DFT-HSE06 predicts that LiSiBO4 in I-4 has a calculated minimum vertical gap between the valence and conduction bands of 9.06 eV, a ρ of 2.76 g cm⁻³ and an E_compound − E_competing phases of -2 meV per atom. r²SCANh predicts that Ge2BiP3 in Pnma has a volume of 24.7 Å3/atom. r²SCAN+D4 predicts that Hg2(OH)Cl in P21/m has a ρ of 7.64 g cm⁻³ and an E_compound − E_competing phases of 38 meV per atom. DFT-r2SCAN predicts that ZrNiP in P63/mmc has a lowest intraband plasma frequency over all polarization directions of 3.84 eV, a free-carrier plasma frequency along the direction where it is highest of 4.46 eV, an RMS Fermi velocity vF,rms of 4.08 10⁵ m/s, a resistivity × mean free path (ρλ) of 13.1 10⁻¹⁶ Ω m², a ρ × λ (best axis) of 11.9 10⁻¹⁶ Ω m² and a ρ × λ (worst-case axis) of 13.9 10⁻¹⁶ Ω m².